{"formula": "bare Ru(0001)", "case": "reaction SiH3(NiPr2) → SiH2(NiPr2)* + H* (SiH3(NiPr2) = (diisopropylamino)silane) at a full inhibitor layer of aniline (bound by aniline → C6H6N* + ½ H2; 1.9 per nm²), less one molecule per cell,, 1.57 nm² cell, gas at 10 Pa", "xc": "transition-state theory on optB88-vdW//r2SCAN+rVV10", "remark": "not checked against measurements; an upper limit; other bonds change too; with estimated vibrations", "log10 of net reaction events per site per second at 150 °C, disregarding competing reactions": 4.3, "log10 of net reaction events per site per second at 250 °C, disregarding competing reactions": 4.3, "log10 of net reaction events per site per second at 350 °C, disregarding competing reactions": 4.3}
{"formula": "amorphous In-Ga oxide (In:Ga = 1:5)", "case": "In atom (bonded to 5 O; 3.74 Å from the defect) at interstitial H (charge +1; as a hydroxyl; nearest metals Ga at 2.5 Å, Ga at 2.5 Å, Ga at 2.7 Å, Ga at 2.8 Å and Ga at 3.1 Å)", "xc": "LAK on r2SCAN geometries", "remark": "such values missed their lab check, which had only other elements; a learned potential made the glass", "¹¹⁵In quadrupole coupling C_Q (eQV_zz/h) [MHz]": -320}
{"formula": "amorphous InGaZnO4 with a low mass density of 4.75 g cm⁻³", "case": "Zn atom (bonded to 4 O; 2.97 Å from the defect) at interstitial H (charge +1; as a hydroxyl; nearest metals Ga at 2.6 Å, In at 2.8 Å, Ga at 2.9 Å, Zn at 3.0 Å and Zn at 3.4 Å)", "xc": "r²SCAN", "remark": "not checked against measurements; a learned potential made the glass; without the cell's charged background, about 0.2 eV higher per unit of positive charge; with the core hole its sign may differ", "initial-state Zn 1s core-level binding energy shift relative to the Zn average in the defect-free film [eV]": 0.37, "defect-induced initial-state shift in the Zn 1s binding energy of the same atom [eV]": 0.55}
{"formula": "H_i defect in amorphous In-Zn oxide, cation ratio In:Zn = 1:1", "case": "averaged over samples", "xc": "HSE06 (relaxed in HSE06) + transition-state theory with r2SCAN prefactors", "remark": "a learned potential made the glass; the activation energy is too high, to judge by measurements", "activation energy for defect diffusion (charge +1, 100–400 °C) [eV]": 1.16}
{"formula": "NiAs-type IrSn", "sg": "P63/mmc, No. 194", "case": "(10-10) surface orientation, [-12-10] transport direction, no grain boundaries, purely diffuse surface scattering", "xc": "r2SCAN + a Boltzmann size-effect model", "remark": "not checked against measurements; its bulk resistivity comes from a calculation that missed its lab check", "ρ_film (5 nm, 295 K) [micro-ohm cm]": 19.2, "ρ_film (10 nm, 295 K) [micro-ohm cm]": 13.8, "ρ_film (20 nm, 295 K) [micro-ohm cm]": 10.8}
{"formula": "tetragonal SnP", "case": "(100) surface orientation, [010] transport direction, no grain boundaries, purely diffuse surface scattering", "xc": "r2SCAN + a Boltzmann size-effect model", "remark": "not checked against measurements; its bulk resistivity comes from a calculation that missed its lab check", "ρ(295 K) of a square wire, w = h = 5 nm [micro-ohm cm]": 23.6, "ρ(295 K) of a square wire, w = h = 10 nm [micro-ohm cm]": 14.7, "ρ(295 K) of a square wire, w = h = 20 nm [micro-ohm cm]": 10.2}
{"formula": "interstitial H in amorphous In-Ga-Zn oxide (In:Ga:Zn = 5:1:3)", "case": "mean over O sites bonded to 4 In", "xc": "r²SCAN", "remark": "a learned potential made the glass; not checked against measurements", "relative site energy versus the average O site (q = +1) [eV]": 0.08}
{"formula": "hydroxylated ZrO2(-111) in the monoclinic phase, with 4.5 bridging OH/nm²", "case": "reaction Ru(PhEt)(Et-chd) → Ru(PhEt)* + Et-chd (Ru(PhEt)(Et-chd) = (1-ethyl-1,4-cyclohexadiene)(ethylbenzene)ruthenium), 10 Pa gas pressure, 1.33 nm² cell", "xc": "transition-state theory on r2SCAN+rVV10", "remark": "this method missed its lab check on sticking probabilities; a lower path may exist; a structure isn't fully relaxed; with estimated vibrations", "log10 of net reaction events per site per second at 150 °C, disregarding competing reactions": -15.5, "log10 of net reaction events per site per second at 250 °C, disregarding competing reactions": -12.9, "log10 of net reaction events per site per second at 350 °C, disregarding competing reactions": -11.0, "log10 of net reaction events per site per second at 450 °C, disregarding competing reactions": -9.7}
{"formula": "bare (0001) surface of α-Al2O3", "case": "C atom (in C2H5; bonded to 2 H and C, and to Al of the surface) of reacted GaEt3 (split into C4H10Ga (on Al and O) and C2H5 (on Al)), at a coverage of 0.73/nm²", "xc": "r2SCAN on r2SCAN+rVV10 geometries", "remark": "other products may be lower", "ground-state QTAIM charge of C [e]": -0.56, "Bader charge on core-ionised C, counting the hole's positive charge [e]": -1.27, "Bader electrons gained by the adsorbate upon core-hole creation (overestimates the charge transfer)": 0.17}
{"formula": "removal of NH2 from gaseous Bi(NH2)2 to leave Bi(NH2)", "xc": "ωB97M-V//ωB97X-D3(BJ)", "remark": "not checked against measurements", "BDE(0 K) [eV]": 1.98}
{"formula": "the gas-phase ion-pair formation e⁻ + Ti(MeCp)F3 → Ti(MeCp)F2⁺ + F⁻ + e⁻", "xc": "B2GP-PLYP-D3(BJ)//ωB97X-D3(BJ)", "remark": "not checked against measurements", "thermochemical threshold at 0 K [eV]": 9.52}
{"formula": "gas-phase reaction Al(C2H5)2(MeCp) → Al(MeCp) + CH3CH2CH2CH3", "xc": "r2SCAN+rVV10//PBE0-D3(BJ)", "remark": "not checked against measurements", "molar enthalpy of reaction at 298 K [kJ/mol]": 32.8}
{"formula": "diamond cubic Si", "sg": "Fd-3m", "case": "Ni on Si's site, neutral, 1e20 defects/cm³", "xc": "r2SCAN + T-matrix and Boltzmann transport", "remark": "this method missed its lab check; the change in the bonds probably reaches beyond the atoms calculated; rough, as its electronic state depends on the k-points; rough, as an atom is too loosely held to be harmonic", "average defect scattering rate of 1 THz phonons from mass contrast alone [ns⁻¹]": 0.033, "average defect scattering rate of 1.5 THz phonons from mass contrast alone [ns⁻¹]": 0.19, "average defect scattering rate of 2 THz phonons from mass contrast alone [ns⁻¹]": 0.76, "average defect scattering rate of 3 THz phonons from mass contrast alone [ns⁻¹]": 11, "average defect scattering rate of 4 THz phonons from mass contrast alone [ns⁻¹]": 50, "average defect scattering rate of 6 THz phonons from mass contrast alone [ns⁻¹]": 27}
{"formula": "reaction Ti(N(CH3)2)2* + H* → Ti(N(CH3)2)* + HN(CH3)2* on Al-terminated Al3Ti(110)", "xc": "harmonic transition-state theory on rev-vdW-DF2", "remark": "this method missed its lab check on barriers; the program warned about an electronic state; the saddle is only one stage's, and another may be higher; DFT didn't follow the whole path", "300 °C reverse rate constant per site at unit coverages, log10(k/s⁻¹)": 7.9}
{"formula": "In-Ga-Zn oxide (amorphous, 2:1:1 metal atomic ratio)", "case": "O atom (bonded to 1 In, 1 Ga and 1 Zn; 2.93 Å from the defect) at interstitial H (charge -1; as H on metal; nearest metals Zn at 1.6 Å, Zn at 1.7 Å, In at 2.6 Å, Ga at 2.9 Å and Zn at 3.2 Å)", "xc": "LAK on r2SCAN geometries", "remark": "such values missed their lab check; a learned potential made the glass; usually not the lowest form at this charge; includes a lasting rearrangement of the glass", "C_Q(¹⁷O) [MHz]": -2.10}
{"formula": "polar orthorhombic (Pca21) ZrO2 with Ge on 12.5% of the cation sites, with the dopants filling adjacent cation planes in turn, normal to the polar phase's a axis", "case": "stress-free, Zr28Ge4O64 cell, single domain, axis 1 the long one and 3 along the polarization as counted from fluorite", "xc": "GGA-PBEsol", "remark": "not checked against measurements", "e33 [C/m²]": -1.46, "e31 [C/m²]": -1.46, "e32 [C/m²]": -1.71, "e15 [C/m²]": -0.22, "e24 [C/m²]": 0.80}